Within r2SCAN meta-GGA, monoclinic BCBF (Cm, No. 8) is found to have a maximum longitudinal piezoelectric stress coefficient of 0.71 C/m2, a hydrostatic d coefficient magnitude of 3.3 pC/N and a maximum piezoelectric coupling k² for the thickness mode of 3.7 %.
Within r2SCAN meta-GGA, the Ba 3d core level of tetragonal barium strontium titanium oxide (BaSr₃Ti₄O₁₂) (I4mm, No. 107) (reference: barium, in space group 229) is found to have a binding energy E_B (E_VBM = 0) of 777.12 eV, a ΔBE of -3.38 eV, an initial-state component of the XPS chemical shift of -5.09 eV and a relaxation contribution to the binding energy shift of 1.71 eV.